According to r2SCAN+rVV10, the Pb_In defect (next to 1 In and 3 Te) in GaIn₃Te₂Se₂ in P3m1 (1 in 12) (remark: doubtful: it includes the strain energy of another functional's geometry) has an energy of substitution of 1.28 eV.